Simulation summary

Within PBEsol, Mg3Hf2TiIr3Al3 (Imm2) (+1.5% biaxial strain in the (001) plane, other dimensions held) is found to have a computed VBM–CBM gap of 0.97 eV. Within PBEsol, Rb2Na2SeTe (P4mm) (remark: without LO-TO splitting) is found to have a highest phonon wavenumber at q = 0 (without LO–TO splitting) of 193 cm^-1. Ag5Y (P4/mmm) (on the lattice of Mg5Y) was studied in r²SCAN, where its ρ0λ along c equals 15.04 10⁻¹⁶ Ω m². Ga5AlN6 (Cmmm) (+2% biaxial strain in the (001) plane) was studied in MS-B86bl, where its cell volume per atom equals 9.6 A^3/atom.